Calculated properties

We ran r²SCAN on monoclinic AgCu intermetallic in P2_1/m, No. 11 (-1.5% [001] uniaxial strain) and found that its density of electronic states g(E) within roughly 0.2 eV on either side of the Fermi level is 0.301 states/eV per atom, its total energy per atom referenced to zero strain is 0.975 meV/atom and its σ_uniaxial (tensile > 0) is -1.179 GPa. We ran N12 on hexagonal yttrium cobalt aluminum silicide Y3CoAl3Si2 in P-62m, No. 189 (under +4.5% shear between [0001] and [1-100]) and found that its density of electronic states g(E) within roughly 0.2 eV on either side of the Fermi level is 0.288 states/eV per atom, its total energy per atom referenced to zero strain is 13.75 meV/atom and its shear stress is 5.404 GPa. When orthorhombic RuAl2 intermetallic in Cmcm, No. 63 is calculated with vdW-DF2, the density of electronic states g(E) within roughly 0.2 eV on either side of the Fermi level is 0.479 states/eV per atom, the modulus of rigidity (Hill average) is 73.32 GPa, the Young's modulus E in the Hill approximation is 187.6 GPa, the relative energy vs. the Fddd polymorph is 88.42 meV/atom, the Poisson's ratio (Hill) is 0.279 and the polycrystalline longitudinal sound velocity is 6.404 km s⁻¹. When hexagonal hafnium palladium arsenide HfPdAs in P-62m, No. 189 is calculated with r²SCAN, the density of electronic states g(E) within roughly 0.2 eV on either side of the Fermi level is 0.577 states/eV per atom. We ran HSE12s on Gd2BiO2 in I4/mmm (-1% biaxial strain in the (001) plane) and found that its density of electronic states g(E) within roughly 0.2 eV on either side of the Fermi level is 0.105 states/eV per atom, its spin polarization ratio near the Fermi energy is -1.61 %, its largest local spin magnetic moment μ_spin is 6.953 μ_B, its total energy per atom referenced to zero strain is 2.381 meV/atom and its ⟨σ∥⟩ (tension positive) is -1.885 GPa. We ran HSE on hexagonal cobalt silicide Co3Si in P6_3/mmc, No. 194 (+1.5% [1-100] uniaxial strain) and found that its density of electronic states g(E) within roughly 0.2 eV on either side of the Fermi level is 0.481 states/eV per atom, its total energy per atom referenced to zero strain is 2.783 meV/atom and its σ_uniaxial (tensile > 0) is 5.873 GPa. We ran rSCAN on hexagonal dinickel germanide in P6_3/mmc, No. 194 (+1.6% [11-20] uniaxial strain) and found that its density of electronic states g(E) within roughly 0.2 eV on either side of the Fermi level is 0.583 states/eV per atom. We ran LDA on beta-MoNi4 and found that its density of electronic states g(E) within roughly 0.2 eV on either side of the Fermi level is 1.020 states/eV per atom. When tetragonal Ru2CuAl intermetallic in P4/mmm, No. 123 is calculated with HSE, the density of electronic states g(E) within roughly 0.2 eV on either side of the Fermi level is 0.441 states/eV per atom. We ran HSE on Mn4RuGe in Cmmm and found that its density of electronic states g(E) within roughly 0.2 eV on either side of the Fermi level is 0.445 states/eV per atom, its spin polarization ratio near the Fermi energy is -31.00 % and its largest local spin magnetic moment μ_spin is 4.284 μ_B. We ran HSE on orthorhombic vanadium iron arsenide VFeAs2 in Pmc2_1, No. 26 and found that its density of electronic states g(E) within roughly 0.2 eV on either side of the Fermi level is 0.233 states/eV per atom, its spin polarization ratio near the Fermi energy is 29.25 % and its largest local spin magnetic moment μ_spin is 2.159 μ_B. We ran GGA-PBEsol on cubic Hf2RuIr intermetallic in Fm-3m, No. 225 and found that its density of electronic states g(E) within roughly 0.2 eV on either side of the Fermi level is 0.852 states/eV per atom, its mean Fermi speed is 4.086 10⁵ m/s, its elastic stiffness constant C11 is 200.1 GPa, its elastic stiffness constant C12 is 230.6 GPa and its elastic stiffness constant C44 is 81.96 GPa. When rhombohedral Zr2Nb3Cr intermetallic in R-3m, No. 166 is calculated with GGA-PBEsol, the density of electronic states g(E) within roughly 0.2 eV on either side of the Fermi level is 1.539 states/eV per atom. We ran GGA-PBEsol on Hf3Pt2NiAl3 in P-62m (+2.4% uniaxial strain along [0001]) and found that its density of electronic states g(E) within roughly 0.2 eV on either side of the Fermi level is 0.381 states/eV per atom, its total energy per atom referenced to zero strain is 2.815 meV/atom and its σ_uniaxial (tensile > 0) is 1.378 GPa. We ran mBEEF on tetragonal Sc3Pt2Ag intermetallic in P4/mmm, No. 123 and found that its density of electronic states g(E) within roughly 0.2 eV on either side of the Fermi level is 0.577 states/eV per atom. We ran optPBE-vdW on tetragonal Co3Pt2Pd5 intermetallic in P4/mmm, No. 123 and found that its density of electronic states g(E) within roughly 0.2 eV on either side of the Fermi level is 1.123 states/eV per atom, its spin polarization ratio near the Fermi energy is -56.89 % and its largest local spin magnetic moment μ_spin is 2.035 μ_B.